First-principles data

crystal	case	functional	remark	vacuum level shift relative to the unmodified surface, referenced to the electrostatic potential deep in the slab [eV]
β-Si₃N₄(10-10) after N → 3 Br substitution at 1.5 sites/nm² on the clean surface	1.32 nm² slab cell	r2SCAN+rVV10	a rebuilt layer, which a real surface needn't reach	-0.09
OH/H-terminated GaN(10-10) (OH on every top Ga, H on every top N) with 8.1 HF nm⁻² adsorbed	0.99 nm² slab cell	rev-vdW-DF2//r2SCAN+rVV10	a rebuilt layer, which a real surface needn't reach	-1.14